Simulation summary

* CdAsP in C2, monoclinic: PBEsol formation energy from the elements -0.07 eV atom⁻¹